DFT results

Calculations on an In atom (bonded to 6 O and 1 H; to 7 O without the defect; 2.02 Å from the defect) at an O vacancy holding one H (charge +1; as H on metal; the missing O was bonded to 3 In and 1 Zn; nearest metals In at 2.1 Å, In at 2.1 Å, In at 2.5 Å, Zn at 2.7 Å and Ga at 3.1 Å) in InGaZnO4 (amorphous, quench rate = 3 K/ps) with LAK on r²SCAN geometries (remark: such values missed their lab check, which had only other elements; a learned potential made the glass) yield a ¹¹⁵In nuclear quadrupole coupling constant (C_Q) of -72 MHz.